Computed values

rhombohedral Sr2SbI (R-3m)
functional: revTPSS
mean atomic volume: 40.0 A^3/atom